First-principles data

| formula | symmetry | theory | result |
|---|---|---|---|
| CTi2Zn | P63/mmc | r2SCAN | electrons per atom (filled shells, Ti 3d) 2.9; band centre from the Fermi level (filled shells, Ti 3d) -2.07 eV; electrons per atom (filled shells, Zn 3d) 10; band centre from the Fermi level (filled shells, Zn 3d) -6.82 eV; electrons per atom (filled shells, C 2p) 3.4; band centre from the Fermi level (filled shells, C 2p) -3.41 eV |
| Cs4Y3NpSe8 | R-3m | r2SCAN+rVV10 | electrons per atom (filled shells, Cs 5p) 6.0; band centre from the valence band top (filled shells, Cs 5p) -9.48 eV; electrons per atom (filled shells, Y 4d) 1.7; electrons per atom (filled shells, Np 6d) 1.9; electrons per atom (filled shells, Np 5f) 4.2; band centre from the valence band top (filled shells, Np 5f) -0.41 eV |
| CeNiSn3 | Cmmm | r2SCAN | electrons per atom (filled shells, Sn 5s) 1.4; band centre from the Fermi level (filled shells, Sn 5s) -7.69 eV; electrons per atom (filled shells, Sn 5p) 2.7; band centre from the Fermi level (filled shells, Sn 5p) -2.99 eV |
| AgTe2Zr6 | P-62m | r2SCAN | electrons per atom (filled shells, Te 5p) 4.2; band centre from the Fermi level (filled shells, Te 5p) -5.13 eV |
| LaO12Sr3Ta3 | R3m | r2SCAN | electrons per atom (filled shells, La 5d) 1.1; band centre from the valence band top (filled shells, La 5d) -2.66 eV; electrons per atom (filled shells, La 4f) 0.2; band centre from the valence band top (filled shells, La 4f) -1.74 eV; electrons per atom (filled shells, Ta 5d) 2.4; band centre from the valence band top (filled shells, Ta 5d) -3.57 eV |
| Al2Ga4Zn3 | P3m1 | r2SCAN | electrons per atom (filled shells, Zn 3d) 10; band centre from the Fermi level (filled shells, Zn 3d) -7.86 eV; electrons per atom (filled shells, Ga 4s) 1.3; band centre from the Fermi level (filled shells, Ga 4s) -5.56 eV; electrons per atom (filled shells, Ga 4p) 2.1; band centre from the Fermi level (filled shells, Ga 4p) -4.50 eV |
| BrINb2Se2 | Imm2 | r2SCAN+rVV10 | electrons per atom (filled shells, Nb 4d) 4.1; band centre from the valence band top (filled shells, Nb 4d) -2.59 eV; electrons per atom (filled shells, Se 4p) 4.3; band centre from the valence band top (filled shells, Se 4p) -3.36 eV; electrons per atom (filled shells, I 5p) 5.2; band centre from the valence band top (filled shells, I 5p) -3.17 eV |
| Hg3OsF6 | C2/m | r2SCAN+rVV10 | electrons per atom (filled shells, Hg 5d) 10; band centre from the Fermi level (filled shells, Hg 5d) -7.11 eV; electrons per atom (filled shells, Os 5d) 5.0; band centre from the Fermi level (filled shells, Os 5d) -5.78 eV; electrons per atom (filled shells, F 2p) 5.5; band centre from the Fermi level (filled shells, F 2p) -5.49 eV |
| Au6CuIn | Amm2 | r2SCAN | electrons per atom (filled shells, In 5p) 2.5; band centre from the Fermi level (filled shells, In 5p) -4.32 eV |
| Co2CuF8Pb | Cmmm | r2SCAN+U | electrons per atom (filled shells, Co 3d) 7.1; band centre from the valence band top (filled shells, Co 3d) -2.43 eV; electrons per atom (filled shells, F 2p) 5.7; band centre from the valence band top (filled shells, F 2p) -4.04 eV |
| Ag6SrZn6 | Immm | r2SCAN | electrons per atom (filled shells, Ag 4d) 9.9; band centre from the Fermi level (filled shells, Ag 4d) -5.11 eV; electrons per atom (filled shells, Zn 3d) 10; band centre from the Fermi level (filled shells, Zn 3d) -7.69 eV |
| Y8CoAg2 | Cm | r2SCAN | electrons per atom (filled shells, Y 4d) 2.1; band centre from the Fermi level (filled shells, Y 4d) -1.23 eV; electrons per atom (filled shells, Co 3d) 8.0; band centre from the Fermi level (filled shells, Co 3d) -1.69 eV; electrons per atom (filled shells, Ag 4d) 9.7; band centre from the Fermi level (filled shells, Ag 4d) -5.08 eV |
| Na5NpS5 | C2/m | r2SCAN | electrons per atom (filled shells, Np 6d) 2.6; electrons per atom (filled shells, Np 5f) 3.9; band centre from the valence band top (filled shells, Np 5f) -0.99 eV; electrons per atom (filled shells, S 3p) 4.9; band centre from the valence band top (filled shells, S 3p) -1.61 eV |
| Ag2Br8PbRu | P2/m | r2SCAN+rVV10 | electrons per atom (filled shells, Ag 4d) 9.9; band centre from the Fermi level (filled shells, Ag 4d) -2.66 eV; electrons per atom (filled shells, Pb 6s) 2.0; band centre from the Fermi level (filled shells, Pb 6s) -7.24 eV; electrons per atom (filled shells, Pb 6p) 1.4; electrons per atom (filled shells, Ru 4d) 6.7 |
| Co3Ga2Pr | P6/mmm | r2SCAN | electrons per atom (filled shells, Ga 4p) 2.4; band centre from the Fermi level (filled shells, Ga 4p) -3.43 eV |
| Na4AgTeO6 | C2/c | r2SCAN | electrons per atom (filled shells, O 2p) 5.1; band centre from the valence band top (filled shells, O 2p) -2.82 eV |
| La2MgZn3Ga4 | P-4m2 | r2SCAN | electrons per atom (filled shells, Ga 4s) 1.3; band centre from the Fermi level (filled shells, Ga 4s) -6.29 eV; electrons per atom (filled shells, Ga 4p) 2.7; band centre from the Fermi level (filled shells, Ga 4p) -2.35 eV |
| Ag5La2Zn3 | Ibam | r2SCAN | electrons per atom (filled shells, La 5d) 2.5; band centre from the Fermi level (filled shells, La 5d) -2.11 eV; electrons per atom (filled shells, La 4f) 0.2; band centre from the Fermi level (filled shells, La 4f) -1.75 eV; electrons per atom (filled shells, Ag 4d) 9.8; band centre from the Fermi level (filled shells, Ag 4d) -5.12 eV |
| BaI6Yb2 | P-31m | r2SCAN+rVV10 | electrons per atom (filled shells, Ba 5p) 6.0; band centre from the valence band top (filled shells, Ba 5p) -15.45 eV; electrons per atom (filled shells, Yb 5d) 1.5; electrons per atom (filled shells, Yb 4f) 14; band centre from the valence band top (filled shells, Yb 4f) -0.06 eV; electrons per atom (filled shells, I 5p) 5.4 |
| Ir2SiY3 | Pnma | r2SCAN | electrons per atom (filled shells, Y 4d) 2.0; band centre from the Fermi level (filled shells, Y 4d) -2.36 eV; electrons per atom (filled shells, Ir 5d) 8.1; band centre from the Fermi level (filled shells, Ir 5d) -2.84 eV; electrons per atom (filled shells, Si 3p) 2.9; band centre from the Fermi level (filled shells, Si 3p) -3.82 eV |
| Ag5Au | P4/mmm | r2SCAN | electrons per atom (filled shells, Ag 4d) 9.9; band centre from the Fermi level (filled shells, Ag 4d) -4.75 eV; electrons per atom (filled shells, Au 5d) 9.8; band centre from the Fermi level (filled shells, Au 5d) -4.34 eV |
| O6PbVW | C2 | r2SCAN+U | electrons per atom (filled shells, W 5d) 2.9; band centre from the valence band top (filled shells, W 5d) -5.62 eV; electrons per atom (filled shells, O 2p) 4.9; band centre from the valence band top (filled shells, O 2p) -3.84 eV |
| Rb2H4TeO6 | C2/c | r2SCAN+rVV10 | electrons per atom (filled shells, Rb 4p) 6.0; band centre from the valence band top (filled shells, Rb 4p) -8.65 eV; electrons per atom (filled shells, H 1s) 0.3; band centre from the valence band top (filled shells, H 1s) -5.71 eV; electrons per atom (filled shells, Te 5s) 0.7; band centre from the valence band top (filled shells, Te 5s) -9.51 eV |
| Al2MnNi3 | P-3m1 | r2SCAN | electrons per atom (filled shells, Mn 3d) 5.6; band centre from the Fermi level (filled shells, Mn 3d) -3.01 eV; electrons per atom (filled shells, Ni 3d) 8.9; band centre from the Fermi level (filled shells, Ni 3d) -2.47 eV; electrons per atom (filled shells, Al 3p) 2.6; band centre from the Fermi level (filled shells, Al 3p) -4.25 eV |
| GeScTb | I4/mmm | r2SCAN | electrons per atom (filled shells, Ge 4p) 3.3; band centre from the Fermi level (filled shells, Ge 4p) -2.23 eV |
| CuKSe3Te | P21/m | r2SCAN+rVV10 | electrons per atom (filled shells, K 3p) 6.0; band centre from the Fermi level (filled shells, K 3p) -14.61 eV; electrons per atom (filled shells, Cu 3d) 9.8; band centre from the Fermi level (filled shells, Cu 3d) -2.22 eV; electrons per atom (filled shells, Te 5s) 2.0; band centre from the Fermi level (filled shells, Te 5s) -12.20 eV |
| GeRh2Y5 | I4/mcm | r2SCAN | electrons per atom (filled shells, Ge 4p) 3.3; band centre from the Fermi level (filled shells, Ge 4p) -2.14 eV |
| As3GaPt4Sr2 | P-4m2 | r2SCAN | electrons per atom (filled shells, Pt 5d) 9.0; band centre from the Fermi level (filled shells, Pt 5d) -3.64 eV; electrons per atom (filled shells, Ga 4s) 1.4; band centre from the Fermi level (filled shells, Ga 4s) -6.73 eV; electrons per atom (filled shells, Ga 4p) 2.2; band centre from the Fermi level (filled shells, Ga 4p) -3.46 eV |
| Mn2Ni7Y3 | R-3m | r2SCAN | electrons per atom (filled shells, Y 4d) 2.3; band centre from the Fermi level (filled shells, Y 4d) -2.47 eV; electrons per atom (filled shells, Mn 3d) 5.7; band centre from the Fermi level (filled shells, Mn 3d) -2.78 eV; electrons per atom (filled shells, Ni 3d) 8.8; band centre from the Fermi level (filled shells, Ni 3d) -1.95 eV |
| Al4CaLuNi2 | Amm2 | r2SCAN | electrons per atom (filled shells, Lu 5d) 2.2; band centre from the Fermi level (filled shells, Lu 5d) -2.43 eV; electrons per atom (filled shells, Lu 4f) 14; band centre from the Fermi level (filled shells, Lu 4f) -4.96 eV; electrons per atom (filled shells, Ni 3d) 8.9; band centre from the Fermi level (filled shells, Ni 3d) -2.15 eV |
| C12H15ClN4O8 | P-1 | r2SCAN+rVV10 | electrons per atom (filled shells, N 2p) 2.2; band centre from the valence band top (filled shells, N 2p) -7.43 eV; electrons per atom (filled shells, Cl 3p) 5.1; band centre from the valence band top (filled shells, Cl 3p) -2.41 eV |
| LiP2PdSr | I-4m2 | r2SCAN | electrons per atom (filled shells, Pd 4d) 9.3; band centre from the Fermi level (filled shells, Pd 4d) -3.28 eV; electrons per atom (filled shells, P 3p) 4.1; band centre from the Fermi level (filled shells, P 3p) -3.51 eV |